According to PET-OMAD-S (machine-learned potential), monoclinic K4CdZnSn2 [C2/m] (C2/m configuration, 33% heteroatomic pairs) has an energy relative to the C2/m order with 100% unlike pairs of 0.153 meV/atom.